DFT results

clean rutile TiO2(110) surface, surface Ti atom (bonded to 5 O, and to Cl of the adsorbate; 1.4 Å below the adsorbate-free surface's top heavy atom; one of 2 alike) beside the adsorbed product of the step MoO2Cl2 → MoO2Cl* + Cl*, 0.87 nm⁻² coverage by r2SCAN on r2SCAN+rVV10 geometries (remark: the product may have lower forms) -> Bader charge of Ti (ground state) 2.30 e, range of the initial-state Ti 2p3/2 shifts over the like atoms (highest less lowest) 0.06 eV
clean C54-TiSi2(001) slab, surface Ti atom (bonded to 2 H and 8 Si, and to C of the adsorbate; level with the adsorbate-free surface's top heavy atom) beside intact adsorbed Pt(MeCp)Me3, 0.64 nm⁻² coverage by r2SCAN on r2SCAN+rVV10 geometries (remark: the thin slab distorts; the surface is metastable, as it has a lower form; partly dissociated, with a bond stretched by over 18%; at best metastable, as a reacted form is lower) -> Bader charge of Ti (ground state) 1.34 e, Bader charge of Ti (with the core hole, counting its charge) 0.93 e